Simulation summary

monoclinic Ga₂O₃, V_Ga, octahedral Ga site, charge -3, no free-carrier scattering, 1e20 defects/cm³, averaged over directions | r2SCAN + T-matrix and Boltzmann transport (remark: this method missed its lab check on dopants that give free carriers; the defect's scattering is probably a little low; a lower structure may have been missed; this charge state may not be the stable one) | phonon thermal conductivity at room temperature with mean free paths limited to 20 nm by boundary scattering 4.87 W m⁻¹ K⁻¹ | phonon thermal conductivity at room temperature with mean free paths limited to 100 nm by boundary scattering 7.38 W m⁻¹ K⁻¹ | phonon thermal conductivity at room temperature with mean free paths limited to 1000 nm by boundary scattering 11.0 W m⁻¹ K⁻¹